DFT results

compound	system	method	remark	result
free-standing Hf0.5Zr0.5O2 slab (parent phase: monoclinic P21/c, orientation: (-101), cation layers: 3)	Hf and Zr in alternate planes, bare	r2SCAN+rVV10	not checked against measurements; the film left that phase as it relaxed, and what it became depends on the search	slab energy in excess of the bulk crystal divided by the total area of both surfaces 1.570 J m⁻²; total energy relative to the bulk m-phase (P21/c) 1144.2 meV per cation; size of the vacuum-level shift from one face to the other 0.00 eV
unsupported r-HfO2(111) film (R3, 5 cation layers)	indexed on a 5.1 × 5.1 × 5.1 Å cell, with 2 H2O taken up on each face per 44 Å² cell, faces named by its polarization as cut	r2SCAN+rVV10	not checked against measurements; the film left that phase as it relaxed, and what it became depends on the search	surface excess energy per unit area relative to the parent crystal and gaseous H2O at 0 K, averaged over both sides 0.176 J m⁻²; energy above the monoclinic bulk (space group P21/c), with H2O referenced to the free molecule at 0 K 237.5 meV per cation
a free-standing (011) film of 8 cation layers cut from polar orthorhombic (Pca21) ZrO2	polar axis c, in-plane lattice relaxed, with areas as cut, bare, faces named by its polarization as cut	PBEsol on r2SCAN+rVV10 geometries	not checked against measurements; the film left that phase as it relaxed, and what it became depends on the search	slab energy in excess of the bulk crystal divided by the total area of both surfaces 0.874 J m⁻²; total energy relative to the bulk m-phase (P21/c) 310.4 meV per cation; ΔE_vac (P+ surface minus P− surface) 0.00 eV